Relaxed structures from a DFT study of an adatom of Cl on free-standing monolayer WSe2 (2H) under 2% biaxial compression

They can include metastable forms and reference structures, such as a clean host or a free molecule. Learned potentials proposed many of the starting structures, and made any amorphous part.

A slab (ClSe72W36, net moment 1 μB), relaxed in r2SCAN+rVV10:
109
Lattice="19.3992 0 0 -9.6996 16.8002 0 0 0 19" pbc="T T F"
Se 0.002 1.87 6.583
Se 3.237 1.873 6.579
Se 6.469 1.868 6.583
Se 9.703 1.869 6.581
Se 12.936 1.869 6.582
Se 16.17 1.868 6.584
Se -1.614 4.669 6.584
Se 1.618 4.668 6.586
Se 4.853 4.67 6.582
Se 8.086 4.669 6.581
Se 11.32 4.669 6.582
Se 14.553 4.669 6.583
Se -3.231 7.468 6.585
Se 0.002 7.468 6.584
Se 3.235 7.468 6.583
Se 6.469 7.469 6.582
Se 9.703 7.469 6.582
Se 12.936 7.469 6.583
Se -4.847 10.268 6.585
Se -1.615 10.268 6.584
Se 1.618 10.268 6.584
Se 4.851 10.268 6.582
Se 8.084 10.267 6.581
Se 11.32 10.27 6.584
Se -6.463 13.067 6.584
Se -3.232 13.068 6.586
Se 0.002 13.068 6.583
Se 3.235 13.067 6.582
Se 6.468 13.068 6.583
Se 9.699 13.067 6.578
Se -8.081 15.868 6.584
Se -4.842 15.867 6.579
Se -1.612 15.868 6.582
Se 1.619 15.868 6.582
Se 4.85 15.867 6.58
Se 8.082 15.866 6.578
W 3.252 0.011 8.267
W 6.472 0.001 8.272
W 9.703 0.002 8.271
W 12.936 0.002 8.27
W 16.166 -0.002 8.27
W 19.389 0.003 8.273
W -1.612 2.803 8.274
W 1.619 2.799 8.275
W 4.853 2.805 8.272
W 8.086 2.802 8.271
W 11.319 2.802 8.271
W 14.552 2.802 8.272
W -3.231 5.601 8.274
W 0.002 5.602 8.274
W 3.237 5.602 8.273
W 6.47 5.602 8.271
W 9.702 5.602 8.271
W 12.936 5.602 8.272
W -4.848 8.402 8.274
W -1.614 8.402 8.274
W 1.619 8.401 8.273
W 4.852 8.402 8.271
W 8.086 8.402 8.271
W 11.319 8.402 8.272
W -6.462 11.202 8.275
W -3.231 11.201 8.274
W 0.002 11.202 8.273
W 3.235 11.201 8.272
W 6.468 11.2 8.271
W 9.698 11.201 8.27
W -4.849 14.003 8.275
W -1.613 14.002 8.273
W 1.619 14.001 8.272
W 4.851 14.002 8.271
W 8.086 14.002 8.271
W 11.313 13.99 8.273
Se -8.085 15.866 9.908
Se 0.002 1.871 9.967
Se 3.24 1.875 9.964
Se 6.471 1.869 9.96
Se 9.703 1.869 9.96
Se 12.936 1.868 9.96
Se 16.168 1.866 9.961
Se -1.615 4.669 9.964
Se 1.62 4.668 9.962
Se 4.854 4.671 9.962
Se 8.086 4.669 9.96
Se 11.319 4.668 9.96
Se 14.552 4.667 9.962
Se -3.231 7.468 9.963
Se 0.003 7.468 9.963
Se 3.236 7.469 9.962
Se 6.469 7.469 9.96
Se 9.702 7.469 9.96
Se 12.934 7.468 9.962
Se -4.847 10.267 9.964
Se -1.614 10.268 9.963
Se 1.619 10.268 9.962
Se 4.852 10.268 9.961
Se 8.084 10.267 9.961
Se 11.317 10.269 9.961
Se -6.462 13.066 9.967
Se -3.23 13.069 9.963
Se 0.003 13.069 9.962
Se 3.236 13.068 9.961
Se 6.468 13.068 9.96
Se 9.696 13.062 9.965
Se -4.84 15.869 9.964
Se -1.611 15.869 9.962
Se 1.62 15.869 9.96
Se 4.85 15.867 9.961
Se 8.077 15.867 9.965
Cl -8.581 15.574 12.422

A slab (ClSe72W36, net moment 1 μB), relaxed in rev-vdW-DF2:
109
Lattice="19.4298 0 0 -9.7149 16.8267 0 0 0 19" pbc="T T F"
Se 0.01 1.869 6.586
Se 3.247 1.879 6.574
Se 6.487 1.875 6.58
Se 9.725 1.875 6.579
Se 12.963 1.875 6.58
Se 16.203 1.879 6.574
Se -1.607 4.678 6.587
Se 1.627 4.678 6.587
Se 4.866 4.683 6.58
Se 8.105 4.68 6.579
Se 11.344 4.68 6.579
Se 14.583 4.682 6.581
Se -3.227 7.485 6.586
Se 0.01 7.486 6.587
Se 3.247 7.485 6.586
Se 6.484 7.484 6.581
Se 9.725 7.484 6.581
Se 12.966 7.484 6.581
Se -4.848 10.291 6.587
Se -1.608 10.288 6.587
Se 1.628 10.288 6.587
Se 4.868 10.292 6.588
Se 8.102 10.288 6.575
Se 11.347 10.288 6.575
Se -6.472 13.096 6.586
Se -3.231 13.092 6.587
Se 0.01 13.092 6.586
Se 3.251 13.092 6.588
Se 6.492 13.096 6.587
Se 9.725 13.1 6.583
Se -8.092 15.894 6.582
Se -4.845 15.894 6.574
Se -1.607 15.895 6.58
Se 1.627 15.895 6.581
Se 4.865 15.894 6.575
Se 8.112 15.894 6.583
W 0.01 0 8.299
W 3.252 0.008 8.271
W 6.486 0.002 8.284
W 9.725 0.006 8.287
W 12.963 0.002 8.284
W 16.198 0.008 8.272
W -1.608 2.803 8.29
W 1.628 2.803 8.29
W 4.864 2.812 8.284
W 8.106 2.81 8.284
W 11.343 2.81 8.285
W 14.585 2.812 8.284
W -3.229 5.613 8.29
W 0.01 5.617 8.292
W 3.248 5.613 8.29
W 6.487 5.614 8.287
W 9.725 5.614 8.285
W 12.962 5.614 8.287
W -4.849 8.419 8.291
W -1.61 8.419 8.294
W 1.629 8.419 8.294
W 4.868 8.419 8.291
W 8.103 8.421 8.285
W 11.347 8.421 8.285
W -6.472 11.228 8.291
W -3.226 11.222 8.292
W 0.01 11.224 8.294
W 3.246 11.222 8.293
W 6.492 11.228 8.291
W 9.725 11.22 8.273
W -8.091 14.031 8.3
W -4.854 14.031 8.29
W -1.61 14.028 8.29
W 1.63 14.028 8.29
W 4.874 14.031 8.291
W 8.111 14.031 8.3
Se 0.01 1.871 10.004
Se 3.249 1.867 9.991
Se 6.485 1.874 9.988
Se 9.725 1.877 9.992
Se 12.964 1.875 9.988
Se 16.2 1.867 9.992
Se -1.61 4.675 9.996
Se 1.63 4.675 9.995
Se 4.869 4.677 9.994
Se 8.107 4.679 9.992
Se 11.343 4.679 9.993
Se 14.581 4.677 9.994
Se -3.23 7.483 9.998
Se 0.01 7.484 10.001
Se 3.25 7.483 9.997
Se 6.489 7.484 9.994
Se 9.725 7.485 9.989
Se 12.961 7.484 9.994
Se -4.852 10.29 9.996
Se -1.609 10.288 10.001
Se 1.629 10.288 10.001
Se 4.871 10.29 9.996
Se 8.113 10.292 9.992
Se 11.337 10.292 9.992
Se -6.47 13.095 10.005
Se -3.232 13.096 9.996
Se 0.01 13.095 9.997
Se 3.252 13.096 9.996
Se 6.49 13.095 10.005
Se 9.725 13.09 10.007
Se -8.083 15.899 10.006
Se -4.854 15.903 9.991
Se -1.611 15.9 9.994
Se 1.63 15.9 9.994
Se 4.874 15.902 9.992
Se 8.103 15.899 10.007
Cl 9.733 14.974 12.426

A slab (ClSe72W36, charge -1), relaxed in rev-vdW-DF2:
109
Lattice="19.4298 0 0 -9.7149 16.8267 0 0 0 19" pbc="T T F"
Se 3.234 1.871 6.545
Se 6.475 1.869 6.547
Se 9.715 1.868 6.548
Se 12.955 1.869 6.548
Se 16.195 1.871 6.545
Se 4.855 4.675 6.549
Se 8.094 4.675 6.548
Se 11.335 4.675 6.548
Se 14.575 4.675 6.549
Se 6.474 7.48 6.549
Se 9.715 7.48 6.547
Se 12.955 7.48 6.549
Se 8.093 10.286 6.545
Se 11.337 10.286 6.545
Se 9.715 13.096 6.548
Se -8.103 15.888 6.548
Se -4.859 15.888 6.545
Se -1.62 15.889 6.549
Se 1.619 15.889 6.549
Se 4.858 15.888 6.545
Se 8.103 15.888 6.548
Se 0 1.86 6.556
Se -1.617 4.672 6.553
Se 1.616 4.672 6.553
Se -3.237 7.479 6.553
Se 0 7.478 6.554
Se 3.237 7.479 6.553
Se -4.858 10.286 6.552
Se -1.619 10.283 6.554
Se 1.619 10.283 6.554
Se 4.858 10.286 6.552
Se -6.485 13.092 6.555
Se -3.241 13.086 6.552
Se 0 13.086 6.553
Se 3.241 13.086 6.552
Se 6.484 13.092 6.555
W 9.715 11.224 8.243
W -6.482 16.823 8.243
W 6.482 16.823 8.243
W -1.618 2.802 8.257
W 1.618 2.802 8.257
W 4.855 2.804 8.252
W 8.095 2.804 8.252
W 11.335 2.804 8.252
W 14.575 2.804 8.252
W -3.237 5.608 8.257
W 0 5.609 8.259
W 3.236 5.608 8.257
W 6.475 5.61 8.254
W 9.715 5.61 8.252
W 12.954 5.61 8.254
W -4.857 8.415 8.256
W -1.619 8.413 8.26
W 1.618 8.413 8.26
W 4.857 8.415 8.256
W 8.095 8.416 8.251
W 11.334 8.416 8.251
W -6.479 11.22 8.256
W -3.239 11.218 8.259
W 0 11.217 8.259
W 3.238 11.218 8.259
W 6.478 11.22 8.256
W -4.86 14.023 8.256
W -1.62 14.021 8.256
W 1.62 14.021 8.256
W 4.86 14.023 8.256
W 8.106 14.028 8.268
W 11.324 14.028 8.268
W -3.24 16.825 8.252
W 0 16.825 8.254
W 3.24 16.825 8.252
W 9.715 16.815 8.268
Se 0 1.861 9.968
Se 3.236 1.86 9.958
Se 6.474 1.868 9.956
Se 9.715 1.87 9.958
Se 12.955 1.868 9.956
Se 16.194 1.86 9.958
Se -1.619 4.669 9.963
Se 1.619 4.669 9.963
Se 4.857 4.671 9.959
Se 8.096 4.674 9.958
Se 11.334 4.674 9.958
Se 14.573 4.671 9.96
Se -3.24 7.478 9.963
Se 0 7.477 9.965
Se 3.24 7.478 9.963
Se 6.479 7.48 9.959
Se 9.715 7.481 9.956
Se 12.951 7.481 9.959
Se -4.861 10.285 9.963
Se -1.62 10.283 9.965
Se 1.62 10.283 9.965
Se 4.861 10.285 9.963
Se 8.102 10.289 9.957
Se 11.327 10.29 9.957
Se -6.484 13.091 9.968
Se -3.243 13.089 9.963
Se 0 13.089 9.963
Se 3.242 13.089 9.963
Se 6.483 13.091 9.968
Se 9.715 13.089 9.983
Se -8.097 15.891 9.983
Se -4.867 15.894 9.957
Se -1.622 15.893 9.959
Se 1.622 15.893 9.959
Se 4.867 15.894 9.957
Se 8.097 15.891 9.984
Cl 9.713 14.957 12.455
